* InAlSe3 (space group R3c): DFT (PBEsol) (remark: doubtful: the gap is so narrow that the bands may be inverted) hole effective mass (harmonic mean over directions) 0.497 m0
* WTe2 (space group Pmn21), sheet, 2 layers: PBE+D3(BJ) cleavage energy 0.58 J/m^2
* ordered Sc0.75Al0.25N (space group C2/m, monoclinic), neutral Al vacancy (V(Al)), 32-atom supercell: DFT (PBEsol) (remark: doubtful: the moment doesn't fit the electron count, so bands are partly filled on this k-mesh) net spin magnetic moment per cell 1.199 μB, highest spin moment of any atom 0.127 μB
* IGZO (space group R3m, rhombohedral), neutral O vacancy (V(O)) (next to 1 Ga), biaxially strained by +0.8% in the (0001) plane (ordered-cell indices), supercell of 28 atoms: DFT (PBE) displacement d_max of the most displaced host atom 0.136 Å
* ordered WTe1.5S0.5, 2D slab: PET-OMAD-S (machine-learned potential) mixing energy relative to isostructural WTe2 and WS2 sheets 9.682 meV atom⁻¹
* TaW3S4Se4 (space group P3m1, trigonal): DFT (LDA) average DOS within approximately ±0.4 eV of the Fermi level 0.198 states/eV per atom
* InGaTe5 (space group I-4), (100) surface, 11.9 Å film: HSE06@PBE IP 5.78 eV
* Al5As2Sb3 (space group I-4m2): hybrid DFT (HSE06) theoretical minimum vertical band gap 1.504 eV
* TiSi, (001) film, about 10 Å thick: DFT (PBEsol) average DOS within approximately ±0.2 eV of the Fermi level 0.859 states/eV per atom
* L12 Ni3Pt (space group Pm-3m, cubic), (111) face, thickness t = 8.4 Å: DFT (PBE) surface formation energy 1.74 J/m^2
* ferroelectric lithium niobate, substitutional Sn impurity at the Nb site (Sn(Nb)), on 1 of 8 sublattice sites: DFT (PBEsol) cell length a 5.142 Å, c lattice constant 13.87 Å, average distance from the impurity site to the 6 nearest atoms 2.060 Å, relative variation of the volume per atom 0.716 %
* ordered Cd0.5Zn0.5Se (space group P63mc, hexagonal), substitutional P impurity at the Se site (P(Se)) (next to 1 Cd and 3 Zn), -1.5% biaxial strain in the (0001) plane (indexed on the ordered cell), 1 in 16: DFT (PBEsol) cell length a 4.068 Å, c lattice constant 13.79 Å, average distance from the impurity site to the 4 nearest atoms 2.355 Å, relative variation of the volume per atom -0.183 %